At the B3LYP-D4/C-PCM with 12 explicit outer waters level, the aqueous [Co(C2H6O7P2)(H2O)4]⁺ ion (octahedral, singlet, ligand bound by 2 phosphoryl O, protonated at alcohol O and phosphoryl O ×2; ligand, in any protonation state: 1-hydroxyethane-1,1-diphosphonate) shows a mean coordination bond length ⟨Co–O(phosphoryl)⟩ of 1.896 angstrom, an average cobalt–water bond length of 1.925 angstrom, a nHB donated to outer-shell waters of 7 and a number of hydrogen bonds donated to the solute by outer-shell water molecules of 4.